Simulation summary

Task: estimate the TASK result for a Ga vacancy with added 2 H near the interface of Al2SiO5 on GaN(0001) (3.5 Å into the GaN from interface 1, the Ga face, (0001), of GaN against Al2SiO5) (remark: one site in one model; a metastable level in HSE06; includes a wider rearrangement of the stack; an unsure charge correction; the same calculation in HSE06 missed its lab check).
Answer: thermodynamic charge transition level ε(+3/+2) referenced to the GaN valence band maximum 1.44 eV

Q: What does r2SCAN meta-GGA give for an N vacancy with added O near the interface of Si₃N₄ on the polar faces of GaN (Si₃N₄/GaN interface #1 (Ga-polar, (0001)), 1.5 Å on the amorphous Si₃N₄ side) (remark: one site in one model; a metastable level in HSE06; the same calculation in HSE06 missed its lab check)?
A: The thermodynamic charge transition level ε(0/-1) referenced to the GaN valence band maximum is 1.43 eV.

Task: estimate the HISS result for interstitial O near the interface of Al2O3 on GaN(0001) (3.8 Å into the amorphous Al2O3 from interface 1, the Ga face, (0001), of GaN against Al2O3, bonded to 2 Al + 1 Ga at charge 0, bonded to 2 Al + 1 Ga at charge -2) (remark: one site in one model; includes a wider rearrangement of the stack; the defect moves or rebonds away from this site; the same calculation in HSE06 missed its lab check).
Answer: thermodynamic charge transition level ε(0/-2) referenced to the GaN valence band maximum 1.25 eV

Task: estimate the HSE06 hybrid DFT result for the N_O substitutional defect near the SiO₂/GaN interface, polar-face model (6.0 Å deep in a-SiO₂ on N-face GaN (000-1), interface 2, 2 Si neighbours) (remark: one site in one model; a lower electronic state wasn't relaxed; includes a wider rearrangement of the stack; not converged with the cell's size; this method missed its lab check).
Answer: thermodynamic charge transition level ε(+3/+2) referenced to the GaN valence band maximum 0.77 eV, energy from the +3/+2 defect transition level up to the GaN CBM 2.44 eV, thermodynamic charge-state transition energy (+3/+2) measured from the valence band top of amorphous SiO₂ 1.79 eV and depth of the (+3/+2) defect level below the conduction band edge of amorphous SiO₂ 5.68 eV

Task: estimate the HISS result for interstitial H near the interface of HfO2 on GaN(0001) (1.3 Å into the amorphous HfO2 from interface 1, the Ga face, (0001), of GaN against HfO2, bonded to 1 O at charge +1, bonded to 2 Hf at charge -1) (remark: one site in one model; includes a wider rearrangement of the stack; not converged with the cell's size; the same calculation in HSE06 missed its lab check).
Answer: thermodynamic charge transition level ε(+1/-1) referenced to the GaN valence band maximum 3.43 eV